We ran DFT-PBEsol on SnCaCl6 (P312) and found that its bulk modulus is 25 GPa.